First-principles data

1. TiNb2C2 in R-3m, (0001) facet: PET-MAD machine learning force field (MLFF) energy of nondissociative H2O adsorption at MLFF-relaxed geometries -0.73 eV